Calculated properties

We ran HSE06 hybrid DFT on hexagonal LaHCl2 (P63/mmc, No. 194) and found that its magnetization M is 0.00 Bohr magnetons per atom.
When InPS4 (I-4) is calculated with DFT (PBE), the D_calc is 2.90 g/cm^3, the E_compound − E_competing phases is -9 meV atom⁻¹ and the cohesive energy per atom is 3.38 eV atom⁻¹. As measured, InPS4 (I-4) has a density of 3.177 g/cm³ (tetragonal, calculated from X-ray cell).
We ran r2SCAN meta-GGA on monoclinic CoMgO2 (C2/m, No. 12) and found that its D_calc is 5.10 g/cm^3, its E_compound − E_competing phases is 63 meV atom⁻¹ and its cohesive energy per atom is 5.05 eV atom⁻¹.
When cubic perovskite CaCsF3 is calculated with r²SCAN+rVV10, the ΔHf is -3.80 eV atom⁻¹.